DFT results

## rhombohedral ScInF6 in R-3
DFT (r2SCAN) results
depth of the self-trapped hole's level: 4.46 eV
hole self-trapping energy: 1.97 eV

## Al5O6(BO3) in Cmc21
DFT (r2SCAN) results
depth of the self-trapped hole's level: 2.64 eV
hole self-trapping energy: 1.17 eV

## LaMoO5 in P21/c
DFT (r2SCAN) results
depth of the self-trapped hole's level: 2.63 eV
hole self-trapping energy: 1.42 eV

## α-Bi2O3 in P21/c
DFT (r2SCAN) results
depth of the self-trapped hole's level: 1.00 eV
hole self-trapping energy: 0.26 eV

## triclinic Ca3Al3N5 in P-1
DFT (r2SCAN) results
depth of the self-trapped hole's level: 0.76 eV
hole self-trapping energy: 0.234 eV

## β-TaON in P21/c
DFT (r2SCAN) results
depth of the self-trapped hole's level: 0.72 eV
hole self-trapping energy: 0.067 eV

## orthorhombic perovskite LaScO3
DFT (r2SCAN) results
depth of the self-trapped hole's level: 1.16 eV
hole self-trapping energy: 0.349 eV

## Sr2Ta2O7 in Cmcm
DFT (r2SCAN) results
depth of the self-trapped hole's level: 2.41 eV
hole self-trapping energy: 0.71 eV

## trigonal ZrGe2O6 in P-31m
DFT (r2SCAN) results
depth of the self-trapped hole's level: 1.99 eV
hole self-trapping energy: 0.737 eV

## orthorhombic Te2SeO7 in Pmn21
r2SCAN+rVV10 results
depth of the self-trapped hole's level: 1.50 eV
hole self-trapping energy: 0.43 eV

## monoclinic SmHfF7 in P21/c
DFT (r2SCAN) results
depth of the self-trapped hole's level: 4.60 eV
hole self-trapping energy: 2.09 eV
hole hopping barrier: 0.178 eV

## Ba2Ga6O11 in Pnnm
DFT (r2SCAN) results
depth of the self-trapped hole's level: 2.19 eV
hole self-trapping energy: 0.989 eV

## monoclinic CaTi5O11 in P21/c
DFT (r2SCAN) results
depth of the self-trapped hole's level: 1.78 eV
hole self-trapping energy: 0.657 eV

## tetragonal Li2BeSiO4 in I-4
DFT (r2SCAN) results
depth of the self-trapped hole's level: 2.54 eV
hole self-trapping energy: 1.00 eV

## rhombohedral BaCO3 in R3m
DFT (r2SCAN) results
depth of the self-trapped hole's level: 1.77 eV
hole self-trapping energy: 0.713 eV

## hexagonal CsTbS2 in P63/mmc
DFT (r2SCAN) results
depth of the self-trapped hole's level: 0.68 eV
hole self-trapping energy: 0.08 eV